Simulation summary

formula & theory & remark & result \\
\hline
the reaction MoCp2Cl2* + O* → MoCpCl2* + cyclo[CH(O)CHCHCHCH]* on Mo(110) & r2SCAN+rVV10//rev-vdW-DF2 & the same calculation in rev-vdW-DF2 missed its lab check; the barrier may be far too high, as the path may not begin at the reactant's lowest pose; only an estimate, as no saddle converged; further bonds break past the saddle & activation barrier from the separately adsorbed reactants 0.93 eV \\
elementary step Ta(NH$_3$)Br$_3$(ad) → TaBr$_3$(ad) + NH$_3$(ad) on ε-TaN(10$\bar{1}$1) terminated by N atoms & rev-vdW-DF2 & this method puts whole depositions too far uphill & reaction energy (each species adsorbed separately) -0.48 eV \\